When carbon disulfide (P42/mnm) (under biaxial strain of +1.5% in the (001) plane) is calculated with r²SCAN+D3(BJ), the energy relative to the unstrained cell is 0.164 meV/atom and the mean in-plane stress, positive in tension is 0.066 GPa.
We ran PET-OMAD-S+D3(BJ) (machine-learned potential) on Ga2Al4P5As (Cm) (under biaxial strain of +3% in the (001) plane) and found that its energy relative to the unstrained cell is 15.10 meV/atom and its mean in-plane stress, positive in tension is 3.933 GPa.
When Ruddlesden-Popper Sr2MoO4 (+2% [001] uniaxial strain) is calculated with CHGNet 0.3.0 (machine-learned potential), the energy relative to the unstrained cell is 2.218 meV/atom and the uniaxial stress, positive in tension is 2.474 GPa.
We ran SevenNet-l3i5 (machine-learned potential) on MnGaGe (P4/nmm) (under biaxial strain of -2% in the (001) plane) and found that its energy relative to the unstrained cell is 5.845 meV/atom and its mean in-plane stress, positive in tension is -3.196 GPa.
When hexagonal lithium peroxide (under biaxial strain of -1.5% in the (10-10) plane) is calculated with r²SCAN, the energy relative to the unstrained cell is 2.871 meV/atom and the mean in-plane stress, positive in tension is -3.170 GPa.
We ran r²SCAN+rVV10 on wolframite-type MgWO4 (P2/c) (-0.5% biaxial strain in the (001) plane) and found that its energy relative to the unstrained cell is 0.640 meV/atom and its mean in-plane stress, positive in tension is -1.450 GPa.
When gray As (R-3m) (+2.4% biaxial strain in the (0001) plane, other dimensions held) is calculated with r²SCAN+rVV10, the energy relative to the unstrained cell is 13.70 meV/atom and the mean in-plane stress, positive in tension is 4.082 GPa.
When HfCoGe (Pnma) (under biaxial strain of +1.5% in the (010) plane) is calculated with PET-OMat-S (machine-learned potential), the energy relative to the unstrained cell is 4.502 meV/atom and the mean in-plane stress, positive in tension is 3.142 GPa.
We ran SevenNet-0 (machine-learned potential) on Mn4FeNi3 (Pmmm) (-1% uniaxial strain along [010]) and found that its energy relative to the unstrained cell is 0.590 meV/atom and its uniaxial stress, positive in tension is -1.529 GPa.
When Sn3CGe2 (P-4m2) (+0.75% [001] uniaxial strain) is calculated with PET-OMAD-S (machine-learned potential), the energy relative to the unstrained cell is 0.256 meV/atom and the uniaxial stress, positive in tension is 0.481 GPa.
When In3Ga3PSb5 (Pm) (+2.4% [001] uniaxial strain) is calculated with GGA-PBEsol, the energy relative to the unstrained cell is 4.444 meV/atom and the uniaxial stress, positive in tension is 2.023 GPa.
We ran r²SCAN on Ba2Ru2AsPF2 (Imma) (+3% shear strain between [100] and [001]) and found that its energy relative to the unstrained cell is 2.158 meV/atom and its shear stress is 1.154 GPa.
We ran r²SCAN on V3NbAl2N2 (P3m1) (under biaxial strain of -3% in the (11-20) plane) (remark: doubtful) and found that its energy relative to the unstrained cell is 28.41 meV/atom.
We ran PET-MAD-S 1.6+D3(BJ) (machine-learned potential) on ZrPt2Se6 (C2/m) (under biaxial strain of +2.4% in the (001) plane) and found that its energy relative to the unstrained cell is 5.616 meV/atom and its mean in-plane stress, positive in tension is 1.622 GPa.
When Bi2Ge2O7 (Fd-3m) (+2.4% uniaxial strain along [001]) is calculated with PET-OMAD-S+D3(BJ) (machine-learned potential), the energy relative to the unstrained cell is 4.438 meV/atom and the uniaxial stress, positive in tension is 5.045 GPa.
We ran WC on B-Ta2O5 (C2/c) (+0.75% uniaxial strain along [100]) and found that its energy relative to the unstrained cell is 0.532 meV/atom and its uniaxial stress, positive in tension is 1.921 GPa.
We ran SevenNet-0 (machine-learned potential) on La3Y3P2As4 (C2) (+3% [010] uniaxial strain) and found that its energy relative to the unstrained cell is 5.337 meV/atom and its uniaxial stress, positive in tension is 2.178 GPa.
We ran PET-OMat-S (machine-learned potential) on TaRuCo2 (I4/mmm) ((001) in-plane biaxial strain of +1.6%, no out-of-plane cell relaxation) and found that its energy relative to the unstrained cell is 10.97 meV/atom and its mean in-plane stress, positive in tension is 8.123 GPa.
We ran Tersoff (force field) on 27H-silicon carbide (under biaxial strain of +1% in the (0001) plane) and found that its energy relative to the unstrained cell is 3.564 meV/atom and its mean in-plane stress, positive in tension is 5.737 GPa.
When MnIrCoAl (P4/nmm) (+1.6% uniaxial strain along [001]) is calculated with rVV10, the energy relative to the unstrained cell is 1.428 meV/atom and the uniaxial stress, positive in tension is 2.271 GPa.
When TiTaIrNi5 (Pmm2) (under biaxial strain of -0.5% in the (010) plane) is calculated with GGA-PBEsol, the energy relative to the unstrained cell is 0.745 meV/atom and the mean in-plane stress, positive in tension is -2.000 GPa.
We ran GGA-PBEsol on LaCN2Cl (P21/m) (under biaxial strain of -3.6% in the (001) plane) and found that its energy relative to the unstrained cell is 28.06 meV/atom and its mean in-plane stress, positive in tension is -8.198 GPa.
We ran PET-OMat-S (machine-learned potential) on Pt9AuSn2 (P4/mmm) (under biaxial strain of +1% in the (001) plane) and found that its energy relative to the unstrained cell is 1.274 meV/atom and its mean in-plane stress, positive in tension is 1.193 GPa.
When LuScMn4C4 (F222) (under biaxial strain of +3.6% in the (001) plane) is calculated with PET-MAD-S 1.6 (machine-learned potential), the energy relative to the unstrained cell is 27.37 meV/atom and the mean in-plane stress, positive in tension is 11.44 GPa.
We ran LDA on Fe6InSb (P4/mmm) (+3.6% biaxial strain in the (001) plane, other dimensions held) and found that its energy relative to the unstrained cell is 38.18 meV/atom and its mean in-plane stress, positive in tension is 11.99 GPa.
We ran PET-OMat-S (machine-learned potential) on Sc3CoAg2 (Cmmm) (under biaxial strain of +1.2% in the (001) plane) and found that its energy relative to the unstrained cell is 1.418 meV/atom and its mean in-plane stress, positive in tension is 0.987 GPa.
We ran MS-B86bl on orthorhombic tridymite (silica) (C2221) (-1% [100] uniaxial strain) and found that its energy relative to the unstrained cell is 0.557 meV/atom and its uniaxial stress, positive in tension is -0.503 GPa.
We ran HISS on Ti2Sn (P63/mmc) (+1.5% [11-20] uniaxial strain) and found that its energy relative to the unstrained cell is 2.592 meV/atom and its uniaxial stress, positive in tension is 3.045 GPa.
When Zr2WSi2 (P4/mbm) (under biaxial strain of +0.8% in the (001) plane) is calculated with MACE-MPA-0 (machine-learned potential), the energy relative to the unstrained cell is 2.042 meV/atom and the mean in-plane stress, positive in tension is 2.412 GPa.
When A15 trimolybdenum silicide ((001) in-plane biaxial strain of +3%, no out-of-plane cell relaxation) is calculated with PET-OMAD-S (machine-learned potential), the energy relative to the unstrained cell is 45.78 meV/atom and the mean in-plane stress, positive in tension is 15.95 GPa.
When BaSeP2O8 (C2/m) (under biaxial strain of -3% in the (001) plane) is calculated with GGA-PBEsol, the energy relative to the unstrained cell is 11.85 meV/atom and the mean in-plane stress, positive in tension is -4.565 GPa.
We ran MACE-MPA-0+D3(BJ) (machine-learned potential) on lanthanum yttrium oxide (P-6m2) (under biaxial strain of +1.6% in the (0001) plane) and found that its energy relative to the unstrained cell is 7.062 meV/atom and its mean in-plane stress, positive in tension is 3.360 GPa.